Computed values

* reaction N2O* → NO* + N* on Ru(0001) precovered with 1.3 hfac per nm², 1.59 nm² cell, hfac: hexafluoroacetylacetonate: optB88-vdW//rev-vdW-DF2 (remark: the same calculation in rev-vdW-DF2 missed its lab check on clean surfaces' barriers; the clean surface's cell may differ in width) energy of the transition state less that on the clean surface, both relative to the gas 0.05 eV